Calculated properties

compound  space group  system  method  remark  result
polar orthorhombic ZrO2 (space group Pca2_1) with 3.12% of the cations replaced by Sc and 1.56% of the anions replaced by Cl  -  0 GPa, one Zr31ScO63Cl quasirandom supercell, lowest of the unconstrained ferroelectric switching paths found, 32 formula units  HSE06 on r2SCAN+rVV10 geometries  not checked against measurements; the saddle is unconfirmed  energy barrier to polarisation reversal, ΔEb 38.5 meV per formula unit
dissociation of adsorbed CH3CH2I to adsorbed C2H5 and I on Ir(111) with 3.1 preadsorbed acetylacetonate ligands per nm²  -  1.61 nm² cell, acac: acetylacetonate  rev-vdW-DF2  the layer has a lower arrangement that the search missed; the layer rearranges into a higher form than its reference, and a lower one may exist; the search may have missed a lower arrangement of the layer; further bonds break past the saddle  breaking C-I bond distance at the TS 2.57 Å; transition-state imaginary-mode wavenumber with immobile slab atoms, sign dropped 70 cm-1; net charge on the adsorbate at the saddle point (Bader partitioning) 0.07 e; zero-point vibrational energy correction to the forward reaction barrier -0.10 eV
an adlayer of CH2CHCH2 on Al-terminated Ni2Al3(10-11)  -  1.21 nm² cell  rev-vdW-DF2  a forced packing, past saturation  eΦ at an adsorbate coverage of 8.3 per nm² 4.53 eV; layer-averaged Bader charge of the adsorbates at a surface density of 8.3 nm⁻² -0.82 e
gas-phase dissociative ionization e⁻ + Hf(MeCp)Me → HfMe + MeCp⁺ + 2 e⁻  -  -  CCSD(T)//ωB97X-D3(BJ)  not checked against measurements; a ground state's spin is unsure  thermochemical reaction threshold ΔE(0 K) 12.38 eV
the reaction HCl* → Cl* + H* on Si-terminated NbSi2(10-12) precovered with 9.1 Cl per nm²  -  1.53 nm² cell  rev-vdW-DF2  this method missed its lab check on clean surfaces' barriers; the surface itself rearranges; the layer rearranges into a lower form than its reference; the layer has a lower arrangement that the search missed; counts from the reactant's rearranged layer; the search may have missed a lower arrangement of the layer; may include a further rebuilding of the surface  Ea from the adsorbed reactant 0.86 eV
substitutionally In-doped w-CdSe (P6₃mc), In_Cd at 1.39% site fraction of the Cd sublattice, 2.4×10²⁰ cm⁻³  -  neutral dopants in a periodic supercell, undoped r2SCAN+rVV10 lattice parameters  DFT-r2SCAN  the same calculation in HSE06 missed its lab check  spin–orbit coupling (SOC) correction to the optical mass for rigid-band filling of the pure host to the same electron density 0.0 %
a free-standing (110) film of 4 cation layers cut from α-PbO2-type (Pbcn) GeO2  -  indexed on a 4.3 × 5.3 × 4.8 Å cell, with 3 H2O taken up on each face per 33 Å² cell  r2SCAN+rVV10  not checked against measurements; some molecules are loosely bound and turn easily; sensitive to the arrangement of H  absolute vacuum-level difference between the two surfaces 0.01 eV; Δ(E_vac − E_VBM) relative to the bare film (bulk VBM, mean of the two faces) -0.43 eV
clean β-Si3N4(0001) surface  -  Cl atom (in Cl2Si; bonded to Si, and to Si of the surface) of the adsorbed product of the step SiCl3* → SiCl2* + Cl* (earlier: Si2Cl6 dissociates at its bond to SiCl3; SiCl3 = trichlorosilyl), coverage 0.67 × 10¹⁴ cm⁻²  PBEsol ΔSCF on r2SCAN+rVV10 geometries  not checked against measurements; the surface is metastable, as it has a lower form; the product may have lower forms  Cl 2p3/2 core-electron binding energy shift (ΔCEBE) relative to Cl bound to Si in an isolated Si2Cl6 molecule -0.60 eV
amorphous Ga-Zn-O with Ga:Zn = 2:1  -  O atom (of a hydroxyl; neighbours Ga at 1.89 Å (which has 4 O), Zn at 2.15 Å (4 O), Zn at 2.15 Å (5 O); H at 0.977 Å; 0.98 Å from the defect) at interstitial H (charge +1; as a hydroxyl; nearest metals Ga at 2.3 Å, Zn at 2.6 Å, Zn at 2.6 Å, Ga at 3.1 Å and Zn at 3.1 Å), broadened by 1 eV, energy scale aligned to the experimental peak of ZnO  r2SCAN with half a core hole  such values missed their lab check; a learned potential made the glass  O K-edge absorption onset at a cross section of 0.25 Mb 534.56 eV; center of gravity of the O K-edge absorption from 528 to 548 eV 540.18 eV; O K-edge NEXAFS peak position (1st of 2) 538.5 eV; O K-edge XAS peak position (peak 2 of 2) 540.2 eV
antipolar orthorhombic (Pbca) Hf0.5Zr0.5O2 with La on 3.12% of the cation sites and F on 1.56% of the anion sites  -  stress-free, one quasi-random Zr16Hf15LaO63F cell  r2SCAN+rVV10  not checked against measurements  shortest cell edge in the pseudocubic setting 5.038 Å; middle pseudocubic lattice parameter 5.090 Å; maximum pseudocubic lattice parameter 5.253 Å
gaseous ZnEt(CF3)  -  name: ethyl(trifluoromethyl)zinc  G0W0@ωB97X-D3(BJ)//ωB97X-D3(BJ)  -  ionization energy of occupied level 1, counted from the highest, degenerate levels grouped 10.1 eV
AlAs (F-43m) with Ge on 6.25% of the As sites (1.4×10²¹ cm⁻³)  -  periodic array of neutral dopants, at the undoped r2SCAN lattice, no spin-orbit coupling  TASK on r2SCAN geometries  not checked against measurements  unfolded spectral weight at the Fermi level 59 %; relative Ge weight in the band's Fermi-surface states 24 %; projected weight of the undoped band on the atom to be replaced, at the Fermi surface 5.2 %
a free-standing (111) film of 5 cation layers cut from cubic (fluorite, Fm-3m) CeO2  -  with 1 × (O replaced by 2 Cl) on each face per 51 Å² cell  r2SCAN+rVV10  not checked against measurements  tensile (+) or compressive (−) surface stress along the cell's 7.67 Å axis 0.02 N/m; in-plane surface stress normal to the 7.67 Å lattice vector (positive = tensile) 0.03 N/m; surface shear stress magnitude along the 7.67 Å cell vector 0.00 N/m
amorphous In-Ga-O with In:Ga = 2:1  -  O atom (neighbours Ga at 1.84 Å (which has 4 O), In at 2.14 Å (5 O), In at 2.15 Å (6 O)), pristine structure from quench run 6  DFT-r2SCAN  not checked against measurements; a learned potential made the glass  O 1s XPS binding energy shift (initial-state approximation) referenced to the mean of all O sites in the defect-free film -0.14 eV
bare (111)-oriented silver surface  -  ordered monolayer of the carboxylic acid C7HF5O2 (R-COOH → RCOO* + ½ H2, R = pentafluorophenyl), 1-molecule cell, 2.78 molecules/nm²  rev-vdW-DF2  -  avg. no. of bonds to substrate 3 per molecule; average distance from the adsorbate's O to the surface Ag atoms it is bonded to 2.38 Å
reaction chd* → cyclo[CH2CHCHCHCHCH]* + H* on Ru(0001) precovered with 1.3 dmbd per nm²  -  1.59 nm² cell, chd: 1,3-cyclohexadiene, dmbd: 2,3-dimethylbutadiene  rev-vdW-DF2  this method missed its lab check on clean surfaces' barriers; the clean surface's cell may differ in width  TS energy shift, covered minus clean surface, gas-referenced 0.33 eV
CdSe  P63mc  wurtzite structure, in tension along [2-1-10], other stresses relaxed  DFT-r2SCAN  -  volume change at 1% tensile strain 0.3 %; volume change at 2.5% tensile strain 0.6 %; volume change at 5% tensile strain 1.0 %; volume change at 7.5% tensile strain 1.1 %; volume change at 10% tensile strain 1.0 %; volume change at 12.5% tensile strain 0.6 %
hexagonal Ti  P63/mmc  Os diffusion by exchange with a vacancy, occupying the Ti lattice site, associated with a missing Ti atom  PBEsol on r2SCAN geometries  not checked against measurements  solute–vacancy binding enthalpy at 0 K (positive when the pair is bound) 0.31 eV
a-SiO2 slab with a trimethylsilyloxy surface density of 2.1/nm² and a surface OH density of 2.1/nm²  -  etch step (*O)3Si(OSi(CH3)3) + HF(g) + HF(g) → (*O)3SiF + HF(g) + Si(CH3)3(OH)(g) (HF replacing OSi(CH3)3, with a second HF as the proton's relay), at the Si atom initially coordinated to four O atoms at 1.59, 1.61, 1.65 and 1.65 Å, breaking the 1.59 Å bond, 1.45 nm² supercell  transition-state theory on r2SCAN+rVV10  this method missed its lab check on barriers; one patch of a glass that a learned potential made; one site of one small amorphous model; the products lie above the transition state  log₁₀[k(25 °C)/s⁻¹] for reaction from the adsorbed complex -0.1; log₁₀[k(250 °C)/s⁻¹] for reaction from the adsorbed complex 4.9; log₁₀[k(600 °C)/s⁻¹] for reaction from the adsorbed complex 7.5
amorphous multicomponent oxide with In, Ga and Zn cations in a mole ratio of 1:1:2  -  Zn atom (bonded to 4 O; 3.57 Å from the defect) at an O vacancy holding one H (charge -1; as H on metal; the missing O was bonded to 1 In, 1 Ga and 2 Zn; nearest metals In at 1.6 Å, Ga at 1.6 Å, Zn at 2.5 Å, Ga at 2.9 Å and Zn at 2.9 Å)  DFT-r2SCAN  such values missed their lab check; a learned potential made the glass; metals trap two of the electrons, and in HSE06 such forms are almost never as stable as charge +1  ⁶⁷Zn NQCC (C_Q) -17.9 MHz; asymmetry parameter of the nuclear quadrupole interaction 0.89
amorphous multicomponent oxide with In, Ga and Zn cations in a mole ratio of 2:1:2  -  O atom (bonded to 1 In and 2 Zn at 1.94 to 2.08 Å), pristine structure from quench run 7  HSE06 on r2SCAN geometries  such values missed their lab check; a learned potential made the glass  ¹⁷O C_Q -3.15 MHz
gaseous Sc(NH2NH)CpCl  -  -  ωB97X-D3(BJ)  -  electric dipole magnitude 4.98 D
cubic RuSi  Pm-3m  Mn diffusion by exchange with a vacancy, Si-substitutional, in a pair with V_Si, rich limits at Δμi = 0 or zero vacancy formation energy, whichever is reached first, without other compounds  DFT-r2SCAN  this method missed its lab check; may not be converged with the cell's size; diffusion in real samples may be far faster  activation energy of diffusion with equilibrium vacancies, Ru-rich 3.32 eV; activation energy of diffusion with equilibrium vacancies, Si-rich 3.59 eV
monoclinic ZrO2  P21/c  Ni on Zr's site, net spin 1 μB at charge -1 and 2 μB at charge -2  DD-r2SCAN  the host also self-traps holes; such barriers missed their lab check, and real ones can be far lower  non-radiative hole-capture barrier by Marcus theory, starting from charge state -2 0.04 eV